- α-Ga2O3 (R-3c) with Al on 6.25% of the Ga sites (2.6×10²¹ cm⁻³), periodic array of neutral dopants, at the undoped r2SCAN lattice, no spin-orbit coupling: TASK on r2SCAN geometries (remark: not checked against measurements) energy shift of the top of the valence band on doping, with the cores of the host atoms lined up 0.015 eV, spectral weight PKm(k) of the valence band edge state 98 %, Al character at the top of the valence band 0.1 %, change in CBM energy due to doping, with the host atom cores as reference 0.088 eV, spectral weight PKm(k) of the conduction band edge state 99 %, proportion of the CBM wavefunction residing on Al 1.1 %
- diamond (Fd-3m) with Bi on 0.781% of the C sites (1.4×10²¹ cm⁻³), periodic array of neutral dopants, at the undoped r2SCAN lattice, no spin-orbit coupling: r²SCAN (remark: not checked against measurements; its carriers are neither clearly free nor bound) energy shift of the top of the valence band on doping, with the cores of the host atoms lined up 0.203 eV, spectral weight PKm(k) of the valence band edge state 77 %, Bi character at the top of the valence band 8.1 %, change in CBM energy due to doping, with the host atom cores as reference -0.101 eV, spectral weight PKm(k) of the conduction band edge state 93 %, proportion of the CBM wavefunction residing on Bi 6.9 %
- SrTiO3 in the cubic Pm-3m structure with 6.25% of the Ti atoms replaced by Hf (1.0×10²¹ cm⁻³), periodically repeated neutral dopants, lattice constants fixed at the undoped r2SCAN values, no SOC: LAK on r2SCAN geometries (remark: not checked against measurements; forms that distort the whole host were lower) energy shift of the top of the valence band on doping, with the cores of the host atoms lined up -0.023 eV, spectral weight PKm(k) of the valence band edge state 100 %, Hf character at the top of the valence band 0.0 %, change in CBM energy due to doping, with the host atom cores as reference 0.041 eV, spectral weight PKm(k) of the conduction band edge state 86 %, proportion of the CBM wavefunction residing on Hf 0.5 %
- Si3Ge (P-4m2) with C on 0.521% of the Si sites (1.9×10²⁰ cm⁻³), ordered alloy, periodic array of neutral dopants, site beside 4 Si, at the undoped r2SCAN lattice, site symmetry -42m, no spin-orbit coupling: r²SCAN (remark: not checked against measurements; another form is close in energy, and other methods may prefer it) energy shift of the top of the valence band on doping, with the cores of the host atoms lined up -0.002 eV, spectral weight PKm(k) of the valence band edge state 98 %, C character at the top of the valence band 0.4 %, change in CBM energy due to doping, with the host atom cores as reference -0.008 eV, spectral weight PKm(k) of the conduction band edge state 99 %, proportion of the CBM wavefunction residing on C 0.0 %
- MgZnO2:W (space group Pmc2₁) with W substituting 6.25% of Zn, [W_Zn] = 1.3×10²¹ cm⁻³, ordered alloy, periodic array of neutral dopants, at the undoped r2SCAN lattice, site symmetry 1, no spin-orbit coupling: r²SCAN (remark: not checked against measurements; another form is close in energy, and other methods may prefer it) energy shift of the top of the valence band on doping, with the cores of the host atoms lined up -0.059 eV, spectral weight PKm(k) of the valence band edge state 83 %, W character at the top of the valence band 0.1 %, minority-minus-majority spin splitting of the valence band maximum (VBM) 0.004 eV
- heavily P-doped γ-InSe (R3m), [P] = 1.1×10²¹ cm⁻³ (6.25% of Se sites), bulk layered, fixed cell of the undoped crystal (r2SCAN+rVV10), periodic neutral dopants, lower-half site (along z) with 3 In nearest neighbors, 3m site, SOC excluded: HSE06 on r2SCAN+rVV10 geometries (remark: not checked against measurements; another form is close in energy, and other methods may prefer it) energy shift of the top of the valence band on doping, with the cores of the host atoms lined up 0.320 eV, spectral weight PKm(k) of the valence band edge state 92 %, P character at the top of the valence band 10 %, change in CBM energy due to doping, with the host atom cores as reference 0.104 eV, spectral weight PKm(k) of the conduction band edge state 96 %, proportion of the CBM wavefunction residing on P 1.7 %
- γ-InSe (R3m) with As on 2% of the Se sites (3.4×10²⁰ cm⁻³), bulk layered crystal, periodic array of neutral dopants, site beside 3 In (in its layer's lower half, along z), at the undoped r2SCAN+rVV10 lattice, site symmetry 3m, no spin-orbit coupling: LAK on r2SCAN+rVV10 geometries (remark: not checked against measurements; another form is close in energy, and other methods may prefer it) energy shift of the top of the valence band on doping, with the cores of the host atoms lined up 0.104 eV, spectral weight PKm(k) of the valence band edge state 90 %, As character at the top of the valence band 7.0 %, change in CBM energy due to doping, with the host atom cores as reference 0.038 eV, spectral weight PKm(k) of the conduction band edge state 99 %, proportion of the CBM wavefunction residing on As 0.8 %
- bromine-doped P6₃mc ZnO with 1.39% substitution on the oxygen sublattice (5.9×10²⁰ dopant atoms/cm³), periodically repeated neutral dopants, lattice constants fixed at the undoped r2SCAN values, no SOC: LAK on r2SCAN geometries (remark: not checked against measurements) energy shift of the top of the valence band on doping, with the cores of the host atoms lined up -0.004 eV, spectral weight PKm(k) of the valence band edge state 96 %, Br character at the top of the valence band 0.1 %, change in CBM energy due to doping, with the host atom cores as reference 0.014 eV, spectral weight PKm(k) of the conduction band edge state 99 %, proportion of the CBM wavefunction residing on Br 0.5 %
- P42/mnm phase of SnO2 in which iodine substitutes for 1.04% of the oxygen atoms (5.7×10²⁰ dopants per cm³), neutral dopants in periodic images, cell of undoped host at r2SCAN, Cs, no SOC: LAK on r2SCAN geometries (remark: not checked against measurements; another form is close in energy, and other methods may prefer it) energy shift of the top of the valence band on doping, with the cores of the host atoms lined up -0.049 eV, spectral weight PKm(k) of the valence band edge state 63 %, I character at the top of the valence band 6.8 %, change in CBM energy due to doping, with the host atom cores as reference 0.010 eV, spectral weight PKm(k) of the conduction band edge state 98 %, proportion of the CBM wavefunction residing on I 1.0 %